Ba2Cu5Ga4 in Fmmm was studied in r2SCAN, where its unscreened intraband plasma energy equals 4.16 eV, its smallest principal value of unscreened ħω_p equals 3.17 eV, its lowest plasmon energy equals 11.13 eV, its plasmonic FOM (−Re ε/Im ε) at 633 nm equals 0.25, its αs (opaque sample) equals 40 % and its fraction of daylight transmitted by a 10-nm-thick film equals 28 %.

LaAu5 in P6/mmm was studied in r2SCAN, where its unscreened intraband plasma energy equals 5.13 eV, its smallest principal value of unscreened ħω_p equals 3.85 eV, its lowest plasmon energy equals 21.29 eV, its plasmonic FOM (−Re ε/Im ε) at 633 nm equals 0.48, its αs (opaque sample) equals 37 % and its fraction of daylight transmitted by a 10-nm-thick film equals 42 %.

Rh3AgZn4 in P4/mmm was studied in r2SCAN, where its unscreened intraband plasma energy equals 5.36 eV, its smallest principal value of unscreened ħω_p equals 5.22 eV, its plasmonic FOM (−Re ε/Im ε) at 633 nm equals 0.27, its αs (opaque sample) equals 40 %, its fraction of daylight transmitted by a 10-nm-thick film equals 28 % and its average interband ε₂ between 800 and 2500 nm equals 25.

Within r2SCAN, Rh3InPbS2 in R-3m is found to have an unscreened intraband plasma energy of 1.99 eV, a smallest principal value of unscreened ħω_p of 1.52 eV, a plasmonic FOM (−Re ε/Im ε) at 633 nm of 0.26, an αs (opaque sample) of 49 %, a fraction of daylight transmitted by a 10-nm-thick film of 34 % and an average interband ε₂ between 800 and 2500 nm of 29.